Formula & System & Method & Remark & Result \\
\hline
La-substituted cubic SrTiO$_3$ (Pm-3m) ([La] = 2.1×10²¹ cm⁻³, 12.5% of Sr sites) & periodically doped with neutral impurities, r2SCAN cell parameters from before doping, excluding SOC & HSE06 on r²SCAN geometries & not checked against measurements; forms that distort the whole host were lower & Fermi level relative to the conduction band minimum 0.257 eV \\
Ge-substituted InGaZnO$_4$ (R3m, 11.1% of the Zn sublattice, 1.4×10²¹ cm⁻³) & crystalline, Ga and Zn in distinct layers, ordered neutral dopants, lattice constants fixed at pristine r2SCAN values, dopant site symmetry m, SOC neglected & LAK on r²SCAN geometries & not checked against measurements & Fermi energy above the conduction band edge for jellium doping of the pure host to the same electron density 1.855 eV \\
InAlP$_2$, P-4m2 phase, with 3.12% of P replaced by Se (6.8 × 10^20 cm^-3) & ordered alloy supercell, periodic charge-neutral doping, pristine r2SCAN lattice constants, SOC not included & HSE06 on r²SCAN geometries & not checked against measurements; the sampled k-points may miss some valleys & Fermi energy above the conduction band edge for jellium doping of the pure host to the same electron density 0.309 eV \\
Re-substituted InGaZnO$_4$ (R3m, 11.1% of the Zn sublattice, 1.4×10²¹ cm⁻³) & crystal with Ga and Zn in separate layers, ordered array of neutral dopants, lattice fixed at undoped r2SCAN, site symmetry 1, no SOC & TASK on r²SCAN geometries & not checked against measurements; another form is close in energy, and other methods may prefer it & Fermi level relative to the conduction band minimum 1.180 eV \\
MgZnO$_2$ (Pmc2₁) with 6.25% In substitution for Mg (1.3×10²¹ cm⁻³) & ordered alloy supercell, periodic charge-neutral doping, pristine r2SCAN lattice constants, SOC not included & r2SCAN & not checked against measurements & Fermi energy above the conduction band edge for jellium doping of the pure host to the same electron density 1.101 eV \\
heavily doped InSb (F-43m) with 6.25% substitution of Sb by Se ([Se] = 9.0×10²⁰ cm⁻³) & periodically arranged neutral impurities, cell dimensions from r2SCAN+rVV10 for the undoped crystal, no spin-orbit interaction & r2SCAN & not checked against measurements & electron Fermi energy (E$_F$ − E$_c$) from the unperturbed host band structure at the same carrier concentration 1.082 eV; density of states at the Fermi energy for a rigid-band model of the pristine host with equal electron density 4.1e+21 per eV per cm³ \\
GaN:Hf (P63mc, [Hf] = 1.2×10²¹ cm⁻³, 2.78% of Ga sites) & periodically doped with neutral impurities, r2SCAN cell parameters from before doping, excluding SOC & LAK on r²SCAN geometries & not checked against measurements & Fermi level relative to the conduction band minimum 1.271 eV \\
heavily doped BP (F-43m) with 1.56% substitution of B by C ([C] = 6.7×10²⁰ cm⁻³) & periodically doped with neutral impurities, r2SCAN cell parameters from before doping, excluding SOC & HSE06 on r²SCAN geometries & not checked against measurements; the Fermi level is uncertain & Fermi level relative to the conduction band minimum 0.154 eV \\
wurtzite CdS (P63mc) with Cl on 6.25% of the S sites (1.2×10²¹ cm⁻³) & periodic array of neutral dopants, at the undoped r2SCAN+rVV10 lattice, no spin-orbit coupling & r2SCAN & not checked against measurements & Fermi energy above the conduction band edge for jellium doping of the pure host to the same electron density 1.357 eV \\
MgZnO$_2$ in space group Pmc2₁ with 3.12% Mo substitution on the Mg sublattice, 6.6×10²⁰ cm⁻³ & ordered alloy, periodic array of neutral dopants, at the undoped r2SCAN lattice, site symmetry 1, no spin-orbit coupling & r2SCAN & not checked against measurements; another form is close in energy, and other methods may prefer it & electron Fermi energy (E$_F$ − E$_c$) from the unperturbed host band structure at the same carrier concentration 0.752 eV; density of states at the Fermi energy for a rigid-band model of the pristine host with equal electron density 1.6e+21 per eV per cm³ \\
P6_3mc AlN with a substitutional O_N concentration of 6.7×10²⁰ cm⁻³ (1.39% of N sites) & periodically doped with neutral impurities, r2SCAN cell parameters from before doping, excluding SOC & LAK on r²SCAN geometries & not checked against measurements; the sampled k-points may miss some valleys & Fermi energy above the conduction band edge for jellium doping of the pure host to the same electron density 0.723 eV \\
heavily doped GaSb (F-43m) with 3.12% substitution of Sb by Te ([Te] = 5.5×10²⁰ cm⁻³) & periodically arranged neutral impurities, cell dimensions from r2SCAN+rVV10 for the undoped crystal, no spin-orbit interaction & LAK on r²SCAN geometries & not checked against measurements & electron Fermi energy (E$_F$ − E$_c$) from the unperturbed host band structure at the same carrier concentration 0.464 eV; density of states at the Fermi energy for a rigid-band model of the pristine host with equal electron density 3.2e+21 per eV per cm³ \\
heavily doped GaP (F-43m) with 3.12% substitution of P by S ([S] = 7.7×10²⁰ cm⁻³) & periodically doped with neutral impurities, r2SCAN cell parameters from before doping, excluding SOC & r2SCAN & not checked against measurements & electron Fermi energy (E$_F$ − E$_c$) from the unperturbed host band structure at the same carrier concentration 0.215 eV; density of states at the Fermi energy for a rigid-band model of the pristine host with equal electron density 6.6e+21 per eV per cm³ \\
Zn2SnO4 (P4122) with Zr on 3.12% of the Zn sites (7.7×10²⁰ cm⁻³) & periodic array of neutral dopants, site beside 6 O, at the undoped r2SCAN lattice, site symmetry 2, no spin-orbit coupling & LAK on r²SCAN geometries & not checked against measurements; another form is close in energy, and other methods may prefer it & Fermi level relative to the conduction band minimum 1.341 eV \\
heavily doped AlP (F-43m) with 3.12% substitution of P by Se ([Se] = 7.6×10²⁰ cm⁻³) & periodically doped with neutral impurities, r2SCAN cell parameters from before doping, excluding SOC & LAK on r²SCAN geometries & not checked against measurements & Fermi energy above the conduction band edge for jellium doping of the pure host to the same electron density 0.324 eV \\
InAlP$_2$, P-4m2 phase, with 3.12% of P replaced by Te (6.8 × 10^20 cm^-3) & ordered alloy supercell, periodic charge-neutral doping, pristine r2SCAN lattice constants, SOC not included & TASK on r²SCAN geometries & not checked against measurements; the sampled k-points may miss some valleys & Fermi energy above the conduction band edge for jellium doping of the pure host to the same electron density 0.170 eV \\
Ce-substituted cubic SrTiO$_3$ (Pm-3m) ([Ce] = 1.0×10²¹ cm⁻³, 6.25% of Sr sites) & periodically doped with neutral impurities, r2SCAN cell parameters from before doping, excluding SOC & LAK on r²SCAN geometries & not checked against measurements; forms that distort the whole host were lower & Fermi energy above the conduction band edge for jellium doping of the pure host to the same electron density 0.149 eV \\
2H-phase MoTe$_2$ (P63/mmc) with 1% I-for-Te substitution (dopant concentration 2.6×10²⁰ cm⁻³) & periodically doped bulk layered solid, neutral dopants, cell held at the pristine r2SCAN+rVV10 size and shape, no spin-orbit interaction & r²SCAN on r²SCAN+rVV10 geometries & not checked against measurements; the sampled k-points may miss some valleys & Fermi energy above the conduction band edge for jellium doping of the pure host to the same electron density 0.079 eV \\
R3m InGaZnO$_4$ with Ge substituted for 4% of the In atoms (4.9×10²⁰ cm⁻³) & non-SOC calculation, crystal with distinct Ga and Zn layers, ordered array of charge-neutral dopants, undoped lattice constants from r2SCAN & r2SCAN & not checked against measurements & Fermi level relative to the conduction band minimum 0.785 eV \\
Zn$_2$SnO$_4$ (P$_{4122}$) doped with Si on 3.12% of the Zn sites (7.7×10²⁰ cm⁻³) & periodically repeated neutral dopants, site with 4 O neighbors and point symmetry 2, r2SCAN lattice constants of the pristine host, no SOC & LAK on r²SCAN geometries & not checked against measurements; another form is close in energy, and other methods may prefer it & Fermi level relative to the conduction band minimum 1.352 eV \\
SnO2 (P42/mnm) with I on 1.04% of the O sites (5.7×10²⁰ cm⁻³) & periodic array of neutral dopants, at the undoped r2SCAN lattice, site symmetry m, no spin-orbit coupling & r2SCAN & not checked against measurements; another form is close in energy, and other methods may prefer it & Fermi energy above the conduction band edge for jellium doping of the pure host to the same electron density 0.900 eV \\
P-substituted InGaZnO$_4$ (R3m, 11.1% of the Zn sublattice, 1.4×10²¹ cm⁻³) & crystalline, Ga and Zn in distinct layers, ordered neutral dopants, lattice constants fixed at pristine r2SCAN values, dopant site symmetry m, SOC neglected & r2SCAN & not checked against measurements; the host is distorted throughout the cell; another form is close in energy, and other methods may prefer it & electron Fermi energy (E$_F$ − E$_c$) from the unperturbed host band structure at the same carrier concentration 1.338 eV; density of states at the Fermi energy for a rigid-band model of the pristine host with equal electron density 2.1e+21 per eV per cm³ \\
cubic ZnS (F-43m) with I on 1.56% of the S sites (4.0×10²⁰ cm⁻³) & periodic array of neutral dopants, at the undoped r2SCAN lattice, no spin-orbit coupling & TASK on r²SCAN geometries & not checked against measurements & electron Fermi energy (E$_F$ − E$_c$) from the unperturbed host band structure at the same carrier concentration 0.638 eV; density of states at the Fermi energy for a rigid-band model of the pristine host with equal electron density 1.2e+21 per eV per cm³ \\
BP (F-43m) with Ge on 3.12% of the B sites (1.3×10²¹ cm⁻³) & periodic array of neutral dopants, at the undoped r2SCAN lattice, no spin-orbit coupling & LAK on r²SCAN geometries & not checked against measurements & Fermi energy above the conduction band edge for jellium doping of the pure host to the same electron density 0.297 eV \\
Si$_3$Ge (P-4m2) with a substitutional As concentration of 3.8×10²⁰/cm³ (1.04% of Si lattice sites) & ordered alloy, periodic neutral dopants, 2Si+2Ge neighbor site, undoped r2SCAN lattice parameters, site sym. mm2, w/o SOC & TASK on r²SCAN geometries & not checked against measurements; another form is close in energy, and other methods may prefer it & electron Fermi energy (E$_F$ − E$_c$) from the unperturbed host band structure at the same carrier concentration 0.347 eV; density of states at the Fermi energy for a rigid-band model of the pristine host with equal electron density 2.8e+21 per eV per cm³ \\
GaAlAs$_2$ (P-4m2) with a substitutional Te concentration of 6.8×10²⁰/cm³ (3.12% of As lattice sites) & ordered alloy supercell, periodic charge-neutral doping, pristine r2SCAN lattice constants, SOC not included & r2SCAN & not checked against measurements & electron Fermi energy (E$_F$ − E$_c$) from the unperturbed host band structure at the same carrier concentration 0.440 eV; density of states at the Fermi energy for a rigid-band model of the pristine host with equal electron density 5e+21 per eV per cm³ \\
rutile GeO$_2$ (P42/mnm) doped with F on 2.08% of the O sites (1.5×10²¹ cm⁻³) & periodically doped with neutral impurities, r2SCAN cell parameters from before doping, excluding SOC & LAK on r²SCAN geometries & not checked against measurements & electron Fermi energy (E$_F$ − E$_c$) from the unperturbed host band structure at the same carrier concentration 1.263 eV; density of states at the Fermi energy for a rigid-band model of the pristine host with equal electron density 2.3e+21 per eV per cm³ \\
heavily silicon-doped AlAs (F-43m, 1.4×10²¹ dopant atoms/cm³ on 6.25% of the aluminum sites) & periodically doped with neutral impurities, r2SCAN cell parameters from before doping, excluding SOC & LAK on r²SCAN geometries & not checked against measurements & electron Fermi energy (E$_F$ − E$_c$) from the unperturbed host band structure at the same carrier concentration 0.445 eV; density of states at the Fermi energy for a rigid-band model of the pristine host with equal electron density 5.6e+21 per eV per cm³ \\
α-Ga$_2$O$_3$ (R-3c) doped with Cl on 4.17% of the O sites (2.6×10²¹ cm⁻³) & periodically doped with neutral impurities, r2SCAN cell parameters from before doping, excluding SOC & HSE06 on r²SCAN geometries & not checked against measurements & Fermi energy above the conduction band edge for jellium doping of the pure host to the same electron density 1.926 eV \\
ZnO (P63mc) with Ge on 2.08% of the Zn sites (8.8×10²⁰ cm⁻³) & periodic array of neutral dopants, at the undoped r2SCAN lattice, site symmetry 3m, no spin-orbit coupling & LAK on r²SCAN geometries & not checked against measurements & Fermi energy above the conduction band edge for jellium doping of the pure host to the same electron density 1.442 eV \\
MgZnO2 (Pmc21) with In on 6.25% of the Zn sites (1.3×10²¹ cm⁻³) & ordered alloy, periodic array of neutral dopants, at the undoped r2SCAN lattice, no spin-orbit coupling & LAK on r²SCAN geometries & not checked against measurements & Fermi level relative to the conduction band minimum 0.989 eV \\
heavily tellurium-doped BP (F-43m, 1.3×10²¹ dopant atoms/cm³ on 3.12% of the phosphorus sites) & periodically doped with neutral impurities, r2SCAN cell parameters from before doping, excluding SOC & HSE06 on r²SCAN geometries & not checked against measurements & electron Fermi energy (E$_F$ − E$_c$) from the unperturbed host band structure at the same carrier concentration 0.310 eV; density of states at the Fermi energy for a rigid-band model of the pristine host with equal electron density 6.9e+21 per eV per cm³ \\